First-principles data

According to RPBE on rescaled r2SCAN geometries, an interstitial phosphorus atom in TiC (titanium monocarbide) (Fm-3m, cubic) (P on the C site with the host atom pushed off it, p(P2) = 1 bar, assuming no compound formation) (remark: not checked against measurements; the lowest interstitial has a host atom off its site, which may take a high barrier to reach; in the undisturbed crystal it would dissolve less, bind to vacancies more strongly and perhaps move faster) has a common logarithm of the equilibrium P-to-host atom ratio in solid solution at 100 °C of -47.8, a common logarithm of the equilibrium P-to-host atom ratio in solid solution at 400 °C of -28.3 and a common logarithm of the equilibrium P-to-host atom ratio in solid solution at 800 °C of -19.2. According to RPBE, the P–vacancy complex in Co (cobalt metal) (Fm-3m, cubic) (ferromagnetic, equilibrium vacancy concentration, p(P2) = 1 bar, assuming no compound formation) (remark: not checked against measurements; beyond the dilute limit, so only a formal value) has a common logarithm of the equilibrium P-to-host atom ratio in solid solution at 100 °C of 10.7, a common logarithm of the equilibrium P-to-host atom ratio in solid solution at 400 °C of 4.3 and a common logarithm of the equilibrium P-to-host atom ratio in solid solution at 800 °C of 1.3.